First-principles data

DFT-PBEsol gives gray antimony (Sb) ((10-10) biaxial strain, ε∥ = -2.25%, ε⊥ = 0) (remark: doubtful) an isotropically averaged Drude plasma energy of 3.087 eV.